According to ωB97M(2) with measured sublimation enthalpies, the reaction Rh(C2H4)2(acac)(g) + 43/6 O3(g) → Rh(s) + 7 CO2(g) + 2 CO(g) + 15/2 H2O(g) (acac: acetylacetonate) (remark: the same calculation in ωB97M-V missed its lab check) has a ΔH_298K for the reaction of -59.23 eV.

According to PBEsol on HSE06 geometries, a defect pair of a substitutional Ga impurity at the Al site and a substitutional Zn impurity at the Al site in sapphire (Al₂O₃) (charge +1, spin 1, about C1 symmetry) (remark: HSE06, which gave the structure, may spread the hole too far) has a summed spin population Σρ(Al) of -0.01 electrons, a summed spin population Σρ(Ga) of 0.00 electrons, a summed spin population Σρ(O) of 1.82 electrons and a summed spin population Σρ(Zn) of 0.19 electrons.

According to HSE06+rVV10 on r2SCAN+rVV10 geometries, one Y atom on free-standing monolayer 1T-PtS2 with two S vacancies, one in each face and as close as they can be (remark: not checked against measurements; the empty opening is metastable; leaving the opening costs more; a lower state that displaces an atom of the sheet isn't counted) has a trans-sheet penetration energy barrier measured from the deepest adsorption or binding site of 1.45 eV.

At the HISS level, substitutional N on the Si site with added H near the Si₃N₄/Si(001) interface (2.1 Å into the Si from interface 1) (remark: one site in one model; one charge is only metastable; includes a wider rearrangement of the stack; the same calculation in HSE06 missed its lab check) shows a +2/0 trap level above the silicon valence band edge of -0.23 eV and a +1/0 trap level above the silicon valence band edge of -0.56 eV.

According to r2SCAN, substitutional Ti on the Co site at the CSL interface of B20-type CoSi(001) against O-terminated α-quartz SiO₂(0001) (substituting for Co 0.6 Å from the interface plane, one solute atom per 1.54 nm², matched at 8:7 surface cells, rotated by 0°, SiO2 strained by 2.9% and 1.8%) (remark: not checked against measurements; an idealized interface, with no sites tried inside the SiO2; the partner has distorted; r2SCAN probably overstates its magnetism; the host has moments that may be an artifact; the interface was relaxed in a higher electronic state) has an energy of the segregated solute minus that of the solute on a substitutional site in bulk CoSi of -2.54 eV.

At the PBEsol on rescaled r2SCAN geometries level, a freestanding nanowire (growth direction [0001], diameter 1.34 nm) of TaN (space group No. 187) (38 atoms per repeat, as Ta19N19) (remark: not checked against measurements) shows an energy per atom relative to the bulk crystal at 0 K of 0.663 eV per atom and an excess energy normalized by the nominal surface area at 0 K of 3.34 J m⁻².

At the r2SCAN + harmonic transition-state theory level, O interstitial migration in MoSi₂ (space group No. 139) (in the fastest direction, within the (001) plane, under 1 bar each of H2O and H2, as if the solution stayed dilute and no compound formed) (remark: not checked against measurements) shows a base-10 logarithm of the permeability in atoms per meter per second at 100 °C of -38.3, a base-10 logarithm of the permeability in atoms per meter per second at 400 °C of -11.9 and a base-10 logarithm of the permeability in atoms per meter per second at 800 °C of 0.5.

According to PBEsol, a-Ir₃₆Ta₅₄N₁₀ (melt-quenched) (remark: not fully relaxed; a learned potential made the glass) has an electronic density of states at the Fermi energy of 0.62 states/(eV atom).